First-principles data

## Lu2Sc2S4Br3Cl (space group Fmm2, #42)
optB86b-vdW results
electron effective mass m*: 1.59 m_0